Calculated properties

lithium niobite (LiNbO₂), Sb-on-Li substitution (Sb_Li), on 1 of 8 sublattice sites by r²SCAN => ΔE_sub 8.41 eV
B5P2AsSb2 in C2 by GGA-PBEsol => average volume per atom 14.2 Å^3/atom